Task: estimate the r2SCAN result for tetragonal Ga3La2Ni4Sn (space group P-4m2).
Answer: volume 18.1 Å³/atom

Task: estimate the r2SCAN result for rhombohedral AuSc2Se (space group R-3m).
Answer: states at Fermi level with spin-orbit coupling 0.51 per eV per atom

Task: estimate the r2SCAN result for monoclinic AuLa2Si (space group P2_1/m).
Answer: reflectance (450 nm) 49 %, reflectance (550 nm) 49 %, reflectance (633 nm) 51 % and reflectance (650 nm) 51 %

Task: estimate the r2SCAN result for CaLaGaAl (space group F-43m).
Answer: mean Bader charge (Ca) 1.30 e, mean Bader charge (La) 1.15 e, mean Bader charge (Ga) -1.24 e and mean Bader charge (Al) -1.21 e

Task: estimate the r2SCAN result for K3Sr2NpO6 (space group C2/m).
Answer: site moments (Np) 1.85 μB

Task: estimate the r2SCAN+U shifted to the HSE06 gap result for monoclinic Cr2Li3O6V (space group C2/m).
Answer: onset of direct absorption at 1 per μm 3.16 eV, calculated onset above band gap 0.16 eV, onset of direct absorption at 10 per μm 3.16 eV, direct absorption at 589 nm 0.00 per μm and efficiency of an ideal solar cell 0.5 μm thick by direct absorption 2.4 %

Task: estimate the r2SCAN result for LiNiUSe3 (space group P21/m).
Answer: volume 21.4 Å³/atom

Task: estimate the HSE06 result for trigonal F9Na2NpRb3 (space group P-3m1).
Answer: calculated band gap 4.18 eV

Q: What does r2SCAN give for tetragonal Al3Hf12Sn (space group P4/mmm)?
A: The width of hyperbolic range is 0.00 eV and the mean interband ε2 from 800 to 2500 nm is 50.

Task: estimate the r2SCAN+U result for tetragonal ClF2KMn (space group P4/mmm).
Answer: electron mass (in the ab plane) 0.56 m_e and electron mass (along c) 0.38 m_e

Q: What does r2SCAN+U shifted to the HSE06 gap give for hexagonal Cr3O8Te (space group P6_3mc)?
A: The calculated onset above band gap is 0.18 eV, the onset of direct absorption at 10 per μm is 1.56 eV, the direct absorption at 589 nm is 22 per μm and the efficiency of an ideal solar cell 0.5 μm thick by direct absorption is 23.9 %.

Task: estimate the r2SCAN result for tetragonal MgPd5Zn4 (space group P4/mmm).
Answer: interband ε2 (3 eV) 8.5 and interband ε2 (5 eV) 7.2

Q: What does r2SCAN+rVV10 give for orthorhombic Bi3CaLa2 (space group Immm) (remark: metallic, and in good metals electrons carry most of the heat)?
A: The bulk over shear modulus is 3.03, the longitudinal sound speed is 3.00 km/s, the transverse sound speed is 1.43 km/s, the mean sound speed is 1.61 km/s, the Debye temperature is 146 K and the minimum lattice thermal conductivity is 0.30 W/(m K).

Task: estimate the HSE06 result for orthorhombic Ag2Cs2Se4Zr (space group C222).
Answer: calculated least direct gap 3.12 eV and calculated band gap with spin-orbit coupling 2.71 eV

Task: estimate the r2SCAN result for perovskite CaH3Pd.
Answer: unscreened plasma energy of free electrons 5.76 eV, lowest plasmon 11.35 eV, plasmonic quality −ε1/ε2 at 633 nm 1.8, sunlight absorbed by an opaque piece 35 %, daylight through a 10 nm film 74 % and mean interband ε2 from 800 to 2500 nm 8.2

Q: What does HSE06 give for orthorhombic CrCu2RbS4 (space group Ama2)?
A: The calculated gap of one spin is 2.85 eV.